Simulation summary

orthorhombic KSrMnO4 (P2_12_12_1) by r2SCAN+U → effective density of valence states at 300 K 1.6e+20 per cm³, distance to the next valence band of its spin 0.00 eV, distance to the valence top of the other spin 1.15 eV
CoFeSbO6 (P-31c) by r2SCAN+U → effective density of valence states at 300 K 1.7e+20 per cm³, distance to the next valence band of its spin 0.00 eV, distance to the valence top of the other spin 0.22 eV
LiCm(CO3)2 (C2/c) by r²SCAN → effective density of valence states at 300 K 7.9e+19 per cm³, distance to the next valence band of its spin 0.19 eV, distance to the valence top of the other spin 0.61 eV
rhombohedral RbUTeSe (R3m) by r2SCAN+rVV10 → effective density of valence states at 300 K 2.8e+20 per cm³, distance to the next valence band of its spin 0.13 eV, distance to the valence top of the other spin 1.76 eV
monoclinic Ag2CrF7 (C2/c) by r2SCAN+U → effective density of valence states at 300 K 1.7e+20 per cm³, distance to the next valence band of its spin 0.00 eV, distance to the valence top of the other spin 0.39 eV
triclinic V6O7F5 (P1) by r2SCAN+U → effective density of valence states at 300 K 4.9e+19 per cm³, distance to the next valence band of its spin 0.15 eV, distance to the valence top of the other spin 2.51 eV
AcAlPuO6 (P312) by r²SCAN → effective density of valence states at 300 K 3.4e+20 per cm³, distance to the next valence band of its spin 0.56 eV, distance to the valence top of the other spin 0.95 eV
Hg3MnBr8 (R-3m) by r2SCAN+U+rVV10 → effective density of valence states at 300 K 1.8e+20 per cm³, distance to the next valence band of its spin 0.00 eV
triclinic Cu2Fe3Sb(PO4)6 (P1) by r2SCAN+U → effective density of valence states at 300 K 3.3e+20 per cm³, distance to the next valence band of its spin 0.44 eV, distance to the valence top of the other spin 0.39 eV
monoclinic K2U2VSe6 (C2/m) by r2SCAN+rVV10 → effective density of valence states at 300 K 1.6e+20 per cm³, distance to the next valence band of its spin 0.16 eV, distance to the valence top of the other spin 1.51 eV
tetragonal Na2UCl6 (P4_2/mnm) by r2SCAN+U → effective density of valence states at 300 K 1.3e+21 per cm³, distance to the next valence band of its spin 0.00 eV, distance to the valence top of the other spin 1.18 eV
rhombohedral Sr6YCr(BO3)6 (R-3) by r2SCAN+U → effective density of valence states at 300 K 1.1e+21 per cm³, distance to the next valence band of its spin 0.00 eV, distance to the valence top of the other spin 0.48 eV